DFT results

aminated monoclinic HfO2(001), with 3.8 bridging NH2 and 3.8 bridging OH per nm², after adsorbing 5.7 HCl per nm² (1.05 nm² cell) was studied in r2SCAN+rVV10 (remark: a rebuilt layer, which a real surface needn't reach; the starting surface has a lower form), where its modification-induced vacuum level shift, measured against the potential deep inside the slab equals 0.86 eV.